First-principles data

PdCaTeO6 (P-31c, no. 163) | r²SCAN | second-order elastic constant C11 251 GPa | second-order elastic constant C12 113 GPa | second-order elastic constant C13 65.6 GPa | second-order elastic constant C33 119 GPa | second-order elastic constant C44 49.3 GPa | second-order elastic constant C15 9.8 GPa
VMgLa2O6 (P21/c, no. 14) | r2SCAN+U | volume 12.0 Å³/atom